Computed values

With DFT (PBEsol), we obtain for the Fe_Mo defect (next to 8 Mo) in ordered W0.375Mo0.625 in #229 (1 out of 20) (remark: doubtful) a total spin magnetic moment of the cell of 3.005 μB. Calculations on Re substituting for In in thortveitite-type In2Ge2O7 in C2/m (1 in 6) with mTASK (remark: doubtful: the moment doesn't fit the electron count, so bands are partly filled on this k-mesh) yield a total spin magnetic moment of the cell of 3.112 μB and a largest local magnetic moment (spin contribution) of 2.713 μB. With r2SCAN meta-GGA, we obtain for the neutral N_i defect in IGZO (InGaZnO4) in #160 (cell size N_atoms = 28) a total spin magnetic moment of the cell of 1 μB and a largest local magnetic moment (spin contribution) of 0.540 μB. With r2SCAN meta-GGA, we obtain for the neutral Va_Br defect in Rb2ReBr6 in #225 (cell size N_atoms = 36) (remark: not the ground state) a total spin magnetic moment of the cell of 13 μB and a largest local magnetic moment (spin contribution) of 2.779 μB.